Calculated properties

Task: estimate the DFT (r2SCAN) result for Ge1 Sc3 Se2 (#71).
Answer: G-modulus 57 GPa and modulus of elasticity in tension 140 GPa

Q: What does r2SCAN+rVV10 give for Ga2 K1 Rh1 (#129)?
A: The G-modulus is 10 GPa and the modulus of elasticity in tension is 25 GPa.

Task: estimate the r2SCAN+rVV10 result for Hf4 N5 Na1 (#166).
Answer: G-modulus 117 GPa and modulus of elasticity in tension 289 GPa

Task: estimate the DFT-PBEsol result for ThSb3N (P4/nmm).
Answer: G-modulus 32 GPa and modulus of elasticity in tension 84 GPa

Q: What does r2SCAN+rVV10 give for Ba5 I2 O9 Ru2 (#166)?
A: The G-modulus is 28 GPa and the modulus of elasticity in tension is 69 GPa.

Task: estimate the r2SCAN+rVV10 result for Li3AlSb2 (Cmce).
Answer: G-modulus 27 GPa and modulus of elasticity in tension 64 GPa

Q: What does r2SCAN+rVV10 give for Ag1 Au1 Mg4 Rh2 Sb4 (#82)?
A: The G-modulus is 31 GPa and the modulus of elasticity in tension is 84 GPa.

Task: estimate the DFT (r2SCAN) result for As2 La1 Sr3 Te1 (#5).
Answer: G-modulus 24 GPa and modulus of elasticity in tension 59 GPa

Q: What does DFT (r2SCAN) give for Nb2Cr3Si (P63/mmc)?
A: The G-modulus is 128 GPa and the modulus of elasticity in tension is 325 GPa.

Q: What does r2SCAN+rVV10 give for Ba5 Cs2 K2 O7 (#164)?
A: The G-modulus is 16 GPa and the modulus of elasticity in tension is 40 GPa.

Task: estimate the r2SCAN+rVV10 result for Ac2 Hf1 Mg1 Se6 (#14).
Answer: G-modulus 30 GPa and modulus of elasticity in tension 78 GPa

Task: estimate the DFT (LDA) result for C3 Pd2 V4 (#164).
Answer: G-modulus 130 GPa and modulus of elasticity in tension 335 GPa

Q: What does DFT (r2SCAN) give for B1 Li1 Si1 (#186)?
A: The G-modulus is 132 GPa and the modulus of elasticity in tension is 290 GPa.

Q: What does DFT (r2SCAN) give for Sr3SiO5 (I4/mcm)?
A: The G-modulus is 57 GPa and the modulus of elasticity in tension is 142 GPa.

Task: estimate the r2SCAN+rVV10 result for Bi2O2SeCl (P4/nmm).
Answer: G-modulus 26 GPa and modulus of elasticity in tension 69 GPa

Task: estimate the DFT (r2SCAN) result for CaMgGaTaO6 (Pc).
Answer: G-modulus 95 GPa and modulus of elasticity in tension 242 GPa

Task: estimate the DFT (r2SCAN) result for Al12 Au8 Pd16 Zn11 Zr1 (#164).
Answer: G-modulus 37 GPa and modulus of elasticity in tension 103 GPa

Q: What does DFT (r2SCAN) give for Cu2SiTe3 (Cc)?
A: The G-modulus is 29 GPa and the modulus of elasticity in tension is 74 GPa.

Q: What does r2SCAN+rVV10 give for Br6 Na1 Rb2 Ru1 (#87)?
A: The G-modulus is 7 GPa and the modulus of elasticity in tension is 20 GPa.

Task: estimate the DFT (r2SCAN) result for Ca1 Cu7 O12 (#204).
Answer: G-modulus 78 GPa and modulus of elasticity in tension 206 GPa

Task: estimate the DFT (r2SCAN) result for Al1 Cu1 Mg4 P20 Si10 Zn4 (#82).
Answer: G-modulus 49 GPa and modulus of elasticity in tension 125 GPa

Q: What does DFT (r2SCAN) give for Cs1 Ga1 Te2 (#15)?
A: The G-modulus is 5 GPa and the modulus of elasticity in tension is 14 GPa.

Task: estimate the DFT (r2SCAN) result for Er3 Si4 Zn4 (#71).
Answer: G-modulus 63 GPa and modulus of elasticity in tension 156 GPa

Q: What does DFT (r2SCAN) give for V4ZnSi7 (C2/c)?
A: The G-modulus is 128 GPa and the modulus of elasticity in tension is 310 GPa.

Q: What does DFT (r2SCAN) give for Sc2(NH2)F5 (C2)?
A: The G-modulus is 28 GPa and the modulus of elasticity in tension is 62 GPa.

Task: estimate the DFT (r2SCAN) result for As3 Ge1 N4 Sr12 (#204).
Answer: G-modulus 31 GPa and modulus of elasticity in tension 78 GPa

Q: What does DFT (r2SCAN) give for Al1 Au3 La2 (#25)?
A: The G-modulus is 25 GPa and the modulus of elasticity in tension is 67 GPa.

Q: What does DFT (r2SCAN) give for Ru3 Sc5 (#193)?
A: The G-modulus is 39 GPa and the modulus of elasticity in tension is 104 GPa.

Task: estimate the r2SCAN+rVV10 result for Hf1 Hg1 Pd2 (#129).
Answer: G-modulus 39 GPa and modulus of elasticity in tension 107 GPa

Q: What does DFT (r2SCAN) give for Ge1 Ni1 Sm1 (#62)?
A: The G-modulus is 53 GPa and the modulus of elasticity in tension is 135 GPa.

Q: What does DFT (r2SCAN) give for Ba3 Ca2 Ge3 (#63)?
A: The G-modulus is 19 GPa and the modulus of elasticity in tension is 47 GPa.

Q: What does DFT (r2SCAN) give for CuPt-ordered In2AsP (R3m)?
A: The G-modulus is 31 GPa and the modulus of elasticity in tension is 81 GPa.